Calculated properties

Na2CuP (Cmcm, #63) by PET-OMat-S (machine-learned potential) → formation energy -0.4 eV per atom
PdNiTe4 (P2/m, #10) by MS2 (remark: doubtful: it includes the strain energy of another functional's geometry) → formation energy -0.3 eV per atom